r2SCAN gives Pd6CuZn in P4/mmm a colour CIELAB (L*) of 84, a colour CIELAB (a*) of 1, a colour CIELAB (b*) of 1 and a colour CIELAB (C*) of 2.